r²SCAN+rVV10 with HSE06 band edges run on La3ZnGaSe7 (P63), Ga vacancy (remark: further charges may be stable) finished: unpaired electron count at charge +1 = 0.00, unpaired electron count at charge -1 = 0.00, unpaired electron count at charge -2 = 1, unpaired electron count at charge -3 = 0.00
r²SCAN with HSE06 band edges run on lithium palladium oxide (Li2PdO2) (Immm, no. 71), Li_i defect (remark: further charges may be stable) finished: unpaired electron count at charge +1 = 0.00, unpaired electron count at charge 0 = 1
r²SCAN+rVV10 with HSE06 band edges run on BaCaMgAsP (Cmc21), O on P's site finished: unpaired electron count at charge +1 = 0.00, unpaired electron count at charge 0 = 1
r²SCAN with HSE06 band edges run on BaO8P2Si (C2/m, no. 12), Al_Si defect (remark: further charges may be stable) finished: unpaired electron count at charge 0 = 1, unpaired electron count at charge -1 = 0.00